When the (10-14) surface of Th2BiP (space group R-3m) is calculated with r2SCAN, the surface energy is 0.80 J/m2.
When the orthorhombic AgCuVO4 (010) surface (space group Pnma, #62) (on: anion) is calculated with r2SCAN+U, the adsorption energy of H on an anion is -1.04 eV.
When the WC-type zirconium monotelluride (11-20) surface is calculated with the study of adsorption in HSE06 (starting from r2SCAN's structures) (remark: at this coverage), the adsorption energy of H by HSE06 is -0.62 eV.
We ran HSE06 on rhombohedral CdAlAsSe (space group R3m, #160) and found that its magnetic moment is 0.00 μB/atom.
We ran r2SCAN on Ba2HoTaO6 (space group Fm-3m) and found that its density is 7.93 g/cm³ and its energy above competing phases is -89 meV/atom.
When AgMg2GaS4 (space group Pmn21) is calculated with r2SCAN, the bulk modulus is 63 GPa.
We ran r2SCAN on CdMn7O12 (space group Im-3) and found that its density is 5.75 g/cm³, its energy above competing phases is 22 meV/atom, its cohesive energy is 4.87 eV/atom and its states at Fermi level is 0.13 per eV per atom.
When Ti4BeN2 (space group Cmcm) is calculated with r2SCAN, the magnetic moment is 0.00 μB/atom.